Computed values

Ga4AuAgLa4 (Cm) / PET-OMAD-S (machine-learned potential) / E_form -0.67 eV/atom
AgLuCa2Te4 (P2/m) / PET-MAD-S 1.6 (machine-learned potential) / average volume per atom 30.1 A^3/atom
B6As5Sb (Cm), +2% biaxial strain in the (001) plane / GLLB-SC / hole effective mass (harmonic mean over directions) 0.230 m₀
Al3GaO4 (C2) / HSE06+BSE / 50th-percentile optical transition energy 6.318 eV